DFT results

* Al2Ga2InP5 (R3m, No. 160): DFT-PBEsol ρ 3.617 g cm⁻³, mean distance to the closest neighbouring atom 2.374 Å, lattice parameter a 3.914 Å, lattice parameter c 48.08 Å, average P-site bond length (4 nearest neighbors) 2.400 Å
* ordered Zn0.5Hg0.5S (P-4m2, No. 115): PET-MAD-S 1.6+D3(BJ) (machine-learned potential) elastic stiffness constant C44 25.22 GPa, Poisson's ratio (Voigt–Reuss–Hill average) 0.367, longitudinal acoustic velocity (polycrystalline average) 3.896 km s⁻¹, shear sound speed (polycrystalline) 1.786 km s⁻¹, elastic-constant Debye temperature TD 213.0 K
* Ti5CN4 (R-3m, No. 166): DFT-PBEsol mean atomic volume 9.5 Å^3/atom
* PbBi2Ba (P4/mmm, No. 123): DFT-PBEsol (remark: doubtful) average electron speed at the Fermi level 6.006 10⁵ m/s
* ordered HgS0.5Se0.5 (P-4m2, No. 115), +1% uniaxial strain along [001], other dimensions held: PET-MAD-S 1.6 (machine-learned potential) lowest q = 0 optical phonon frequency ν_opt (minus sign if imaginary) 24.55 cm^-1
* B1 sodium fluoride, +1% biaxial strain in the (111) plane: GW (G0W0 from PBE) computed band gap Eg 10.32 eV [measured: unstrained NaF (Fm-3m): band gap 11.5 eV (approximate)]
* Zn2SrAs2 (P-3m1, No. 164): DFT (r2SCAN) ΔHf -0.82 eV/atom
* SbNbC2 (P63mc, No. 186): rev-vdW-DF2 mean atomic volume 18.8 Å^3/atom